First-principles data

Task: estimate the r2SCAN+rVV10 result for SiSb2 (Pbam).
Answer: E_exfol 21.7 meV/Å^2, per-atom exfoliation energy 80 meV per atom and monolayer ionization energy 5.01 eV